Computed values

Calculations on Zn3HgSeTe3 (Pmm2, orthorhombic) (under +1.12% shear between [100] and [010]) with PBEsol yield a lowest optical-branch frequency at the BZ center (negative for an imaginary mode) of 26.88 cm⁻¹.
With LDA, we obtain for In3SbSe2 (I4/mmm, tetragonal) a lowest optical-branch frequency at the BZ center (negative for an imaginary mode) of 32.16 cm⁻¹.
Calculations on Zn2SSe (I-42d, tetragonal) with HSE06 yield an atomic volume of 21.5 Å³ per atom.
Calculations on Pt2W (Immm, orthorhombic) with r2SCAN+D3(BJ)-ATM yield an atomic volume of 15.1 Å³ per atom.
Calculations on ZnSr2O2Br2 (C2/m, monoclinic) (biaxially strained by -1% in the (100) plane) with r²SCAN yield an E_strain of 0.945 meV per atom and a mean in-plane normal stress in the tension-positive convention of -0.700 GPa.
With SevenNet-l3i5 (machine-learned potential), we obtain for CuAgPd (P3m1, trigonal) a VRH shear modulus G of 38.09 GPa, an E_Hill of 104.3 GPa, an elastic stiffness c11 of 204.7 GPa, an elastic stiffness c12 of 112.0 GPa, an elastic stiffness c13 of 88.82 GPa and an elastic stiffness c33 of 214.6 GPa.
Calculations on gallium sesquitelluride (I41md, tetragonal) (biaxially strained by +0.75% in the (001) plane) with r²SCAN yield a calculated band gap Eg of 1.33 eV. Measurements on unstrained Ga2Te3 (sphalerite type, F-43m) find a band gap of 1.1 eV.
Calculations on Ga4V2Ca (I4/mmm, tetragonal) with PBEsol+SOC yield a density of states N(E) averaged over approximately EF ± 0.2 eV of 0.710 states/eV per atom.
With r2SCAN+SOC, we obtain for Pt6TiZn (P4/mmm, tetragonal) an atomic volume of 14.8 Å³ per atom.
Calculations on GaCuAuLa (R3m, rhombohedral) with HSE06 yield an atomic volume of 21.2 Å³ per atom.
With HSE06, we obtain for In2MnV (F-43m, cubic) a density of states N(E) averaged over approximately EF ± 0.2 eV of 0.711 states/eV per atom, a spin polarisation of the electronic states near the Fermi level of 14.31 % and a largest atomic spin magnetic moment of 4.773 Bohr magnetons.
Calculations on Mg3STe2 (Imm2, orthorhombic) with r2SCAN+D3(BJ)+SOC yield a calculated band gap Eg of 2.61 eV.
Calculations on AlIn4P5 (Imm2, orthorhombic) with PBEsol yield a longitudinal wave speed cL in a polycrystal of 5.157 km/s, a shear sound speed (polycrystalline) of 2.809 km/s and a ΘD (elastic) of 322.1 K.
Calculations on trigonal silver(I) dicyanamide (+2% [1-100] uniaxial strain) with mTASK yield a calculated minimum direct energy gap of 4.730 eV.
With PBEsol, we obtain for Zn7MgS6Se2 (P3m1, trigonal) an electron effective mass of 0.16 mₑ.
Calculations on Al5Rh4Ni (P4/m, tetragonal) with MACE-MPA-0 (machine-learned potential) (remark: without LO-TO splitting) yield an ω_max(Γ) of 346 cm⁻¹.
Calculations on Ba2Ga4SeS3Te4 (Pm) with r²SCAN yield an electron effective mass of 0.40 mₑ.
With r2SCAN+SOC, we obtain for D022 Pt3Ta a density of states N(E) averaged over approximately EF ± 0.2 eV of 0.368 states/eV per atom.
With GFN1-xTB (tight binding), we obtain for Si3Ge2Sn (I-4m2, tetragonal) (under 3 GPa pressure) an atomic volume of 23.2 Å³ per atom.
With MACE-MPA-0 (machine-learned potential), we obtain for AlAgSr2 (Fm-3m, cubic) a lowest optical-branch frequency at the BZ center (negative for an imaginary mode) of 41.36 cm⁻¹.
With PBEsol, we obtain for TaInF6 (R-3, rhombohedral) (remark: without LO-TO splitting) an ω_max(Γ) of 674 cm⁻¹.
Calculations on Pb2RuMgO6 (C2/m, monoclinic) with MACE-MPA-0 (machine-learned potential) yield a B0 of 113 GPa.
With r²SCAN, we obtain for In2GaZnAu4Ba2 (C222, orthorhombic) (biaxially strained by +2% in the (001) plane) a lowest optical-branch frequency at the BZ center (negative for an imaginary mode) of 24.04 cm⁻¹.
With HSE06, we obtain for Cd3PbS4 (Cm, monoclinic) (+3% (100) biaxial strain, out-of-plane dimension fixed) (remark: without LO-TO splitting) an ω_max(Γ) of 287 cm⁻¹.
Calculations on Ca4SeSF4 (C2/m) with SevenNet-0 (machine-learned potential) yield a VRH shear modulus G of 30.28 GPa, an E_Hill of 77.83 GPa, a highest Γ-point phonon frequency of the simulation cell of 305.7 cm⁻¹, a mixing enthalpy with respect to P-3m1 Ca2SF2 and P-3m1 Ca2SeF2 of 4.030 meV per atom, a Hill-averaged Poisson ratio of 0.285 and a longitudinal wave speed cL in a polycrystal of 5.671 km/s.
With mBEEF, we obtain for Ag2PtSc (P4/mmm, tetragonal) (under 10 GPa pressure) a density of states N(E) averaged over approximately EF ± 0.2 eV of 0.564 states/eV per atom and an average Fermi velocity of 5.005 10⁵ m/s.
With SCAN, we obtain for Zn4Pt2Ba (I4/mmm, tetragonal) a formation energy of -0.42 eV/atom.
Calculations on CaSrF4 (P4/nmm, tetragonal) ((2,2) superlattice) with PBEsol yield a calculated band gap Eg of 6.96 eV.
With PBEsol, we obtain for SnIn2ZnN4 (I-42m, tetragonal) a B0 of 140 GPa.
With LDA, we obtain for Pt3Se4S4 (R3, rhombohedral) (remark: doubtful: it includes the strain energy of another functional's geometry) a formation energy of -0.24 eV/atom.
Calculations on Ge2STe3 (Cm, monoclinic) (biaxially strained by +1.6% in the (001) plane) with r2SCAN+rVV10 (remark: doubtful: a label or description may not fit the structure that was computed) yield a calculated minimum direct energy gap of 0.405 eV.
Calculations on AgPdO2 (R-3m, rhombohedral) with HSE06 yield a formation energy of -0.10 eV/atom.